formula	space group	theory	theoretical band gap [eV]	lab value
cubic FeTe₂ (iron ditelluride)	Pa3̄, #205	r²SCAN+rVV10	0.0	FeTe2 (Pnnm): band gap = 0.92 eV (thermal gap)
In2Ga2Sn5S16	P-3m1	HSE06+D3	0.4	-
Ba3W2O9	P63/mmc	r2SCAN	3.8	-
cubic Rb₂GeCl₆	Fm3̄m, #225	HSE06	3.2	-
Ac2Pd2Hg	Pmmn	r²SCAN+rVV10	0.0	-
trigonal Ti₂Cd₂N (titanium cadmium nitride)	P3̄m1, #164	r2SCAN	0.0	-
trigonal Sc₂AlF₉ (scandium aluminum fluoride)	P3̄m1, #164	HSE06	9.0	-
Ga2SeS	P-3m1	HSE06	2.2	-
hexagonal Laves phase Mn₂Co₃Ge	P6₃/mmc, #194	r2SCAN	0.0	-
rhombohedral RbPbBr₃ (rubidium lead bromide)	R3̄, #148	HSE06	4.2	-
trigonal Ag₂TeCl₆	P3̄1m, #162	HSE06	2.3	-
BaCa4Te5	I4/m	HSE06	2.3	-
orthorhombic Na₂WO₄ (sodium tungstate)	Cmcm, #63	r2SCAN	5.2	-
orthorhombic RbOH (rubidium hydroxide)	Cmc2₁, #36	HSE06	5.4	-
MgSn2O5	Cmcm	HSE06	3.6	-
rhombohedral Ba₃Se₂F₂	R3̄m, #166	r²SCAN+rVV10	2.8	-